First-principles data

DFT (r2SCAN) run on strontium scandate (Cmcm) finished: electronic permittivity by r2SCAN = 4.20
DFT (r2SCAN) run on AcAlN2 (P212121) finished: electronic permittivity by r2SCAN = 6.21
DFT (r2SCAN) run on V2Mo2O11 (P1) finished: electronic permittivity by r2SCAN = 5.53
DFT (r2SCAN) run on CaMg3O4 (Pm-3m) finished: electronic permittivity by r2SCAN = 3.25
DFT (r2SCAN) run on Na6MgBr8 (Fm-3m) finished: electronic permittivity by r2SCAN = 2.71
DFT (r2SCAN) run on rubidium tellurite (P-3) finished: electronic permittivity by r2SCAN = 2.69
DFT (r2SCAN) run on GaHf2SbO8 (Immm) finished: electronic permittivity by r2SCAN = 4.19
DFT (r2SCAN) run on LiMgAlF6 (P321) finished: electronic permittivity by r2SCAN = 1.97
DFT (r2SCAN) run on SrBe(CN2)2 (Pnma) finished: electronic permittivity by r2SCAN = 3.31
DFT (r2SCAN) run on Zn3NF3 (Pm-3m) finished: electronic permittivity by r2SCAN = 3.79
DFT (r2SCAN) run on LiAg2SbSeS3 (P1) finished: electronic permittivity by r2SCAN = 6.85
DFT (r2SCAN) run on Li2CaSe2 (P-3m1) finished: electronic permittivity by r2SCAN = 4.54